Computed values

Compound	Space group	Functional	Remark	Mixing energy relative to CoSi and CoAl in the P213 structure [meV atom⁻¹]
Co2AlSi	P21	r²SCAN+rVV10	doubtful: it includes the strain energy of another functional's geometry	-75.26